Calculations on B2 HgLa with DFT (PBE) yield a net moment of 0.2 μB per atom.